Calculations on BaPt3 in R-3m (-4.5% uniaxial strain along [11-20]) with BEEF-vdW yield a V/N of 24.7 Å³/atom.
Calculations on PdSn4 in Ccce with MACE-MPA-0 (machine-learned potential) (remark: without LO-TO splitting) yield a highest Γ-point phonon frequency of 142 cm-1.
Calculations on BaPdSi3 in I4mm with HISS+SOC yield a near-Fermi-level density of states (DOS, window half-width ≈ 0.2 eV) of 0.305 states/eV per atom.
With HISS, we obtain for Cd3Zn2SeTe4 in R3m a calculated bandgap of 1.67 eV.
With AM05, we obtain for TaWMo3 in I4mm a V/N of 15.7 Å³/atom.
With HSE06 hybrid DFT, we obtain for In3Al3N2As4 in P3m1 a V/N of 20.9 Å³/atom.
With GGA-PBEsol, we obtain for LaYMo2B2N2 in P4mm a lowest ω_opt(Γ) (< 0 if imaginary) of 117.8 cm-1, a phonon-limited in-plane resistivity ρ_ab at 300 K of 11.93 micro-ohm cm, an e-ph resistivity at 300 K (I ∥ c) of 33.67 micro-ohm cm, an electron-phonon coupling strength λ of 0.358 and a mean free path of electrons at 300 K of 11.96 nm.
Calculations on Cd3BeS2Te2 in P3m1 (at 6 GPa) with HSE06 hybrid DFT yield a lowest ω_opt(Γ) (< 0 if imaginary) of 11.38 cm-1.
Calculations on SrTa2Si2C in P4/mmm with r2SCAN meta-GGA yield a density of 8.034 g cm⁻³, a mean nearest-neighbor separation of 2.380 Å, an a-axis lattice constant of 4.278 Å, a lattice parameter c of 5.846 Å and a mean distance between the tantalum site and the 2 closest atoms of 2.139 Å.
Calculations on Zr3Pt in Pm-3n with SCAN+rVV10 (remark: doubtful: the average over energy may be far from the value at the Fermi level itself, and can even change the other way) yield a near-Fermi-level density of states (DOS, window half-width ≈ 0.2 eV) of 1.072 states/eV per atom.
With GGA-PBEsol, we obtain for Na2PdClBr3 in Amm2 (remark: doubtful) a ⟨ε_∞⟩ of 3.582 and a direction-averaged n(0) of 1.893.
With MS-B86bl, we obtain for tetranickel nitride (Ni4N) in Pm-3m (-1.2% biaxial strain in the (001) plane) an E(ε) − E(0) of -1.239 meV atom⁻¹ and a ⟨σ_∥⟩ (tension positive) of -5.075 GPa.
Calculations on Hg5S2Se2Te in R3m with AM05 (remark: doubtful: it includes the strain energy of another functional's geometry) yield a formation energy from the elements of -0.16 eV atom⁻¹.
With SOGGA, we obtain for indium monophosphide (InP) in I4/m a near-Fermi-level density of states (DOS, window half-width ≈ 0.2 eV) of 0.383 states/eV per atom.
Calculations on Ba2La2NaAgS6 in Amm2 with PET-OMat-S (machine-learned potential) (remark: doubtful: the cell and its end members may not have kept one structure) yield an energy of mixing ΔE_mix (reference states: BaLaAgS3 and BaLaNaS3, both in space group Cmcm) of -0.084 meV atom⁻¹.
Calculations on HfZr3C in Pm-3m with SCAN yield a formation energy from the elements of -0.31 eV atom⁻¹.
Calculations on Zr3Cu4Si2 in P-62m with HISS yield a calculated bandgap of 0.00 eV.
Calculations on YZr3 in P4/mmm with vdW-DF-cx yield a V/N of 24.2 Å³/atom.
Calculations on GaInS2 in R3m with TPSSh yield a calculated bandgap of 1.16 eV.
Calculations on KNaCa2Br6 in R3 with DD-PBE0+SOC yield a calculated bandgap of 7.14 eV.
Calculations on YZnNiGe2 in I-4m2 with GGA-PBEsol yield a lowest ω_opt(Γ) (< 0 if imaginary) of 55.98 cm-1, a phonon-limited in-plane resistivity ρ_ab at 300 K of 14.70 micro-ohm cm, an e-ph resistivity at 300 K (I ∥ c) of 21.37 micro-ohm cm, an electron-phonon coupling strength λ of 0.219 and a mean free path of electrons at 300 K of 13.45 nm.
With r2SCAN meta-GGA, we obtain for Zr3Pt4Sb4 in I-42m (remark: doubtful) a harmonic average of the effective mass of holes over crystal directions of 0.494 m0.
Calculations on Zr2CrN in R-3m with PET-OMat-S (machine-learned potential) yield a lowest ω_opt(Γ) (< 0 if imaginary) of 96.63 cm-1.
Calculations on Y5GaN6 in P2/m with HSE06 hybrid DFT yield a mean distance between the yttrium site and the 6 closest atoms of 2.410 Å.